Computed values

crystal, symmetry, case, method, calculated bandgap energy [eV]
In2SSe2, #71, on the lattice of Sc2SSe2, HSE06, 0.51
Sc4Ir3, #166, +0.5% uniaxial strain along [11-20], HSE06, 0.00